According to PBEsol ΔSCF on r2SCAN+rVV10 geometries, a C atom (bonded to 3 H and Al; one of 2 alike) of intact adsorbed AlMe2(OiPr) on bare, unpassivated (001) surface of the monoclinic polymorph of HfO2 (surface coverage 0.95 nm⁻²) (remark: its lab check passed, but had no case like this; the surface is metastable, as it has a lower form; at best metastable, as a reacted form is lower; a bond of the surface opens) has a core-level C 1s binding energy (from the vacuum level of the adsorbate-free surface, calibrated to one measured line) of 288.61 eV. According to r2SCAN + T-matrix and Boltzmann transport, an In(C) center in beta-SiC (defect charge +1, spin moment 2 μ_B, concentration 1·10²⁰ cm⁻³, neglecting scattering by free electrons and holes) (remark: this method missed its lab check on dopants that give free carriers; the defect's scattering is probably a little low; leaves out scattering by the defect's spin or reorientation; may not be converged in the phonon mesh; rough, as its electronic state depends on the k-points) has a lattice thermal conductivity at 200 K of 170 W/(m K), a lattice thermal conductivity at 400 K of 118 W/(m K) and a lattice thermal conductivity at 600 K of 92.1 W/(m K). At the r2SCAN ΔSCF on r2SCAN+rVV10 geometries level, a C atom (bonded to H, 2 C and Ru; C-C 1.42 to 1.44 Å, C-Ru 2.20 Å; one of 4 alike) of intact adsorbed Ru(EtCp)2 on bare Ge(100) p(2×2) surface with tilted dimers (surface coverage 0.78 nm⁻²) (remark: its lab check passed, but had no case like this; partly dissociated, with a bond stretched by over 18%) shows a core-level C 1s binding energy (from the vacuum level of the adsorbate-free surface, calibrated to one measured line) of 289.92 eV. At the HSE06 + one-dimensional multiphonon theory level, a Ta(i) center in wurtzite GaN (total magnetic moment 1 μB for q = +4 and 0 μB for q = +3, metastable configuration at q = +4) (remark: the same atoms are lower as another defect; an unsure charge correction; other routes probably dominate; the repulsion is overstated; such values missed their lab check badly, and real capture can be far faster) shows a direct multiphonon capture cross-section at 300 K (hole capture at charge +3) of 4.5e-23 cm², a direct multiphonon capture cross-section at 450 K (hole capture at charge +3) of 2.6e-22 cm², a direct multiphonon capture coefficient at 300 K (hole capture at charge +3) of 4.5e-16 cm³/s and an activation energy of the capture cross-section near 300 K (hole capture at charge +3) of 0.12 eV. At the binary-encounter-Bethe (BEB) theory on G0W0 levels//ωB97X-D3(BJ) level, gaseous PCl2(NCO) (name: dichloro(isocyanato)phosphine) (remark: this method missed its lab check) shows a peak total electron-impact ionization cross section of 14.2 Å². According to HSE06, interstitial hydrogen close to the interface of o-Hf0.5Zr0.5O2(100) with amorphous Al2O3 (1.4 Å from interface 1 in a-Al2O3, bonded to 1 O for q = +1 and to 1 Hf + 1 Zr for q = -1) (remark: one site in one model; a metastable level; the H stays a proton, with its electrons on the stack's own atoms; its depth differs with its charge; this method missed its lab check) has a vertical level above valence band of orthorhombic Hf0.5Zr0.5O2 (charge 0 to +1) of 4.08 eV, a relaxation energy after the vertical transition (charge 0 to +1) of 1.16 eV and a mass-weighted displacement ΔQ between the charge states (+1/0) of 4.2 amu^½ Å. According to RPBE//rev-vdW-DF2, the reaction Ir(acac)(CO)2* → Ir(acac)(CO)* + CO* on Ir(211) precovered with 1.6 acac per nm² (1.82 nm² cell, acac: acetylacetonate) (remark: the layer has a lower arrangement that the search missed; the layer rearranges into a higher form than its reference, and a lower one may exist; the search may have missed a lower arrangement of the layer; the top lies below the separated reactants or products) has an energy of the transition state relative to the gas-phase reactant of -0.60 eV and an energy of the transition state less that on the clean surface, both relative to the gas of 1.39 eV. According to RPBE//rev-vdW-DF2, the CHCN* fragmentation step giving CH* + CN* on a RuAl(110) slab with an Al/Ru mixed termination has an activation barrier from the adsorbed reactant of 0.51 eV.